Calculated properties

Q: What does PET-MAD-S 1.6 (machine-learned potential) give for TaNbW2 (P2/m)?
A: The cell volume per atom is 17 Å³ per atom.

Q: What does PET-OMat-S (machine-learned potential) give for ordered NiGe<sub>0.5</sub>Si<sub>0.5</sub> (Cm)?
A: The cell volume per atom is 13 Å³ per atom.

Q: What does CHGNet 0.3.0 (machine-learned potential) give for SrCaRu2O6 (P4/mmm)?
A: The cell volume per atom is 12 Å³ per atom.

Task: estimate the PBE+U result for NaBe3FeF9 (P-6c2).
Answer: cell volume per atom 13 Å³ per atom